DFT results

* half-Heusler YNiBi (F-43m), (100) surface, ending in half a plane of Ni over YBi: r2SCAN meta-GGA γ$_{surf}$ 1.19 J m-2
* Sr2YbSbO6 (P21/c), (010) surface, ending in O over O and SrO: r2SCAN meta-GGA magnetization integrated within the sphere around each topmost Yb atom 0.86 Bohr magnetons
* Cu$_{2}$MgSiTeSe$_{3}$ (Cm), vacancy on the Mg sublattice ($\mathrm{V_{Mg}}$): r2SCAN with HSE06 band edges (remark: further charges may be stable) unpaired-spin count for q = -1 1, unpaired-spin count for q = -2 0.00
* EuC$_{2}$(001) slab (I4/mmm), top layer C, then Eu: r2SCAN meta-GGA shift of the outer C atoms toward the vacuum, relative to the slab midplane -0.05 Å
* 6-MnP4 (P-1), (001) surface, ending in P over P and Mn, from the bulk band edges: HSE06 hybrid DFT ionisation energy 6.27 eV
* YCu$_{4}$Al$_{8}$ (I4/mmm), neutral vacancy on the Al sublattice ($\mathrm{V_{Al}}$), site 8j at 0.28 0.5 0, Al-rich: r2SCAN meta-GGA unrelaxed E$_{form}$ 0.85 eV, variation of the total magnetic moment 0.0 Bohr magnetons
* K$_{7}$BaY$_{2}$B$_{15}$O$_{30}$ (R32), Zr at the Y position ($\mathrm{Zr_{Y}}$): HSE06 hybrid DFT (remark: further charges may be stable) charge-state transition level (+/0) referenced to the VBM 5.54 eV, charge-state transition level (+/0) under the CBM 0.64 eV
* K2SnBi (Pbcm), (110) surface, ending in K over K and K: r2SCAN+rVV10 scalar surface stress ½ Tr f (positive if tensile) 0.2 N/m